PbZrSe3 (Pnma) was studied in GLLB-SC, where its average electron effective mass equals 0.73 m₀.

LiHTe (Pmc21) was studied in PBEsol (remark: doubtful), where its average electron effective mass equals 0.45 m₀.

InGaPAs (Pmm2) ((001) in-plane biaxial strain of -0.8%) was studied in r²SCAN, where its average electron effective mass equals 0.06 m₀.

Measurements on unstrained SnO2 (P42/mnm) find an electron mass of 0.3 m_e (density-of-states). SnO2 (I4/m) (applied [100]–[001] shear of +3.38%) was studied in r²SCAN, where its average electron effective mass equals 0.31 m₀.

Within rev-vdW-DF2, HgB2C8N8 (P-3m1) (at 1 GPa) is found to have an average electron effective mass of 1.29 m₀.

Ga7AlS8 (P3m1) was studied in HSE06+D3(BJ), where its average electron effective mass equals 0.65 m₀.

Within mBJ, Sc2In2BN5 (R3m) is found to have an average electron effective mass of 0.49 m₀.

Within r²SCAN, CdAc2O4 (I4/mmm) is found to have an average electron effective mass of 0.53 m₀.

Within PBEsol+U, delafossite CuScO2 (R-3m) (remark: doubtful) is found to have an average electron effective mass of 0.76 m₀.

Within PBEsol, MgB2GeO6 (R-3) (+4.5% shear strain between [1-100] and [0001]) is found to have an average electron effective mass of 1.06 m₀.

Mg4Ta2O9 (P-3) was studied in PBEsol, where its average electron effective mass equals 2.24 m₀.

Within PBEsol+D3(BJ), InGaS2 (P3m1) (in the unit cell of InGaSe2) is found to have an average electron effective mass of 0.20 m₀.

Within PBEsol, CsLiZnTe2 (I-4m2) is found to have an average electron effective mass of 0.18 m₀.

Cd5Be3S7Te (Cm) (-1% [010] uniaxial strain) was studied in r²SCAN, where its average electron effective mass equals 0.22 m₀.

CIN (P4/nmm) (in the unit cell of CBrN) was studied in LDA (remark: doubtful), where its average electron effective mass equals 1.14 m₀.

Within HSE06+D3, C6H3Cl3 (C2/c) (pressurized to 2 GPa) is found to have an average electron effective mass of 2.83 m₀.

Within N12, C2N2S2Se (Pnma) (pressurized to 1.5 GPa) is found to have an average electron effective mass of 0.75 m₀.

Within WC, Na2AgCoCl6 (P-3m1) is found to have an average electron effective mass of 1.53 m₀.

Within r2SCAN+D3(BJ), SnSSe (Ima2) is found to have an average electron effective mass of 0.61 m₀.

Within LDA, C10H6Se2 (P-1) (pressurized to 1 GPa) is found to have an average electron effective mass of 1.30 m₀.

Ag3PS4 (Pmn21) was studied in PBEsol, where its average electron effective mass equals 0.20 m₀.

Within rev-vdW-DF2, SnO (Pmn21) ((100) in-plane biaxial strain of -1.5%) is found to have an average electron effective mass of 0.32 m₀.

Within optB86b-vdW, C20H13Br2N (P-1) (remark: doubtful) is found to have an average electron effective mass of 5.56 m₀.

Within TASK, CaPb2Te3 (Immm) (-0.5% uniaxial strain along [010]) (remark: doubtful) is found to have an average electron effective mass of 0.18 m₀.